Simulation summary

r²SCAN gives a (110) slab of orthorhombic Mg4In3 intermetallic (Immm) (film thickness 7.8 Å) a work function of 3.90 eV.
PBEsol predicts that a (110) slab of cubic ruthenium palladium phosphide (RuPdP) (F-43m) (film thickness 9.8 Å) has a work function of 4.81 eV.
PBEsol gives a (10-10) slab of hexagonal CrNi5 intermetallic (P-62m) (film thickness 7.4 Å) a work function of 4.84 eV.
rev-vdW-DF2 predicts that the (101) surface of VRh (P4/mmm) (10.8 Å film) (remark: doubtful: the cells may differ in a second way, such as a distortion that only some of them made, so their differences needn't come from the stated change) has a work function of 4.70 eV.
MS0 predicts that a (11-20) slab of rhombohedral zirconium carbide (Zr2C) (R-3m) (film thickness 6.6 Å) has a work function of 3.02 eV.
SOGGA gives an isolated sheet of tetragonal Cu2Bi2O2SSe (P4mm) (3-layer stack) (remark: doubtful) a work function of 6.01 eV.
LDA gives a (110)-oriented film of Ir2Co2NiAl5 intermetallic (~8 Å thick ({101} of the parent tetragonal lattice), outermost Al replaced by Ag) a work function of 4.45 eV.
BLYP gives a (10-11) slab of hexagonal MoNi2 intermetallic (P6/mmm) (film thickness 10.2 Å) a work function of 4.45 eV.
r²SCAN predicts that a (10-10) slab of hexagonal magnesium aluminum boride (MgAl2B6) (P6/mmm) (film thickness 18.2 Å) has a work function of 5.11 eV.
PBEsol gives a (001)-oriented film of AuCuIn intermetallic (approximately 14 Å thick, indexed in the unit cell of the ordered structure) a work function of 4.35 eV.
HSE06 gives the point defect P_S (site 3 of 3) in a sheet of Pt2S3Se (1-in-18 replacement) (remark: doubtful) a work function of 6.13 eV.
r²SCAN predicts that an isolated sheet of cobalt oxide (CoO2) has a work function of 8.00 eV.
r²SCAN gives a (001) film of Hf2Sn (about 14 Å thick) a work function of 3.91 eV.
r²SCAN gives a (100) slab of tetragonal LaAu2ZnGa intermetallic (I-4m2) (film thickness 6.5 Å) a work function of 3.88 eV.
LDA predicts that a (110) slab of tetragonal LaAuCuGa2 intermetallic (P4/nmm) (film thickness 8.7 Å) has a work function of 4.11 eV.
LDA gives a (100) slab of tetragonal SrIn8 intermetallic (I4/mmm) (film thickness 9.8 Å) (remark: doubtful: the cells may differ in a second way, such as a distortion that only some of them made, so their differences needn't come from the stated change) a work function of 3.89 eV.
r2SCAN+SOC gives a (101) slab of tetragonal PdTl2 intermetallic (I4/mcm) (film thickness 4.4 Å) a work function of 3.99 eV.
MS0 gives the (001) orthorhombic TaAsTe surface (Immm) (film thickness 6.4 Å) a work function of 4.74 eV.
HSE06 gives a (10-10) slab of hexagonal Sc2PdGa3 intermetallic (P6_3/mmc) (film thickness 9.1 Å) a work function of 3.36 eV.
PBEsol predicts that a (110) film of Y3Pt2Ni (about 12 Å thick ({110} on the underlying cubic axes), with Co for the outermost Pt) has a work function of 3.32 eV.
HSE06 predicts that a (110)-oriented film of Ta4WMo intermetallic (approximately 9 Å thick) has a work function of 4.86 eV.
r²SCAN predicts that the (111) surface of Ti6Ga2C (Fm-3m) (4.7 Å film) (remark: doubtful) has a work function of 4.07 eV.
r2SCAN+rVV10 predicts that the (110) surface of CoNi2Sn4 (C2/m) (11.3 Å film) has a work function of 4.59 eV.
r²SCAN gives a (101) slab of tetragonal Ta2Nb2Ru intermetallic (I4/mmm) (film thickness 9.4 Å) a work function of 3.42 eV.
PBEsol gives a (11-20) film of SrNiSi2 (about 10 Å thick (on the ordered crystal's own axes), with Ir for the outermost Ni) a work function of 3.47 eV.
r²SCAN gives the (11-20) surface of BaPdAg2 (R-3m) (6.9 Å film) a work function of 3.40 eV.
optPBE-vdW predicts that a (10-10) film of Ca3RhIn3Ge2 (about 13 Å thick (on the ordered crystal's own axes)) has a work function of 3.39 eV.
In experiments on TaB2 (P6/mmm), the work function is 4.06 eV (extrapolated to 0 K from linear high-temperature dependence). r2SCAN+rVV10 predicts that a (100) slab of tetragonal tantalum boride (TaB2) (I4_1/amd) (film thickness 9.5 Å) has a work function of 5.14 eV.
PBEsol gives a (110)-oriented film of Ta2W intermetallic (t_film ≈ 9 Å, surface ∥ parent {611}_cubic, outermost W → Mo) a work function of 3.75 eV.
optB86b-vdW predicts that the (001) surface of Ir2Rh (I41/amd) (17.2 Å film) has a work function of 5.55 eV.
LDA gives a (001) slab of orthorhombic niobium platinum silicide (NbPtSi) (Pnma) (film thickness 11.0 Å) a work function of 4.51 eV.
LDA gives a (100) slab of tetragonal indium gallium arsenide (In4GaAs5) (I-4) (film thickness 4.7 Å) a work function of 4.45 eV.